First-principles data

1. lead zirconium tin oxide (Pb3ZrSn2O9) [P-3m1]: LAK theoretical energy band gap 3.17 eV